DFT results

## Zr at the Σ3 (112)[1-10] symmetric tilt grain boundary in fcc Cu, one solute atom per 0.63 nm²
RPBE results
remark: the same calculation in r2SCAN missed its lab check
E_seg,min (from a bulk Cu substitutional site, negative if bound): -0.57 eV